{"formula": "amorphous InGaZnO4 of low density (5.53 g/cm³)", "case": "O atom (bonded to 3 In and 1 Ga; 3.52 Å from the defect) at an O vacancy (charge 0; the missing O was bonded to 4 In; nearest metals In at 2.0 Å, In at 2.1 Å, In at 2.5 Å, In at 2.5 Å and Ga at 3.5 Å)", "xc": "r²SCAN", "remark": "such values missed their lab check; a learned potential made the glass", "¹⁷O quadrupole coupling constant (C_Q) [MHz]": -1.96, "EFG asymmetry parameter η": 0.70}
{"formula": "(101)-oriented α-cristobalite SiO2 with 4.9 single surface silanol groups per square nanometer", "case": "etch step (*O)2SnF2 + HF(g) → (*O)SnF3···*OH (HF adding across the Sn-O back bond; once the site has reacted with 1 HF; Sn in place of the reacting Si atom; the site also has a dative bond to *OH), simulation cell of 1.63 nm²", "xc": "r2SCAN+rVV10", "remark": "charges from the smooth valence density", "net Bader charge on the O atom involved in the reaction at the transition state [e]": -1.46, "net Bader charge on the Sn atom involved in the reaction at the transition state [e]": 2.68, "net Bader charge on the F atom involved in the reaction at the transition state [e]": -0.74, "net Bader charge on the H atom involved in the reaction at the transition state [e]": 0.70}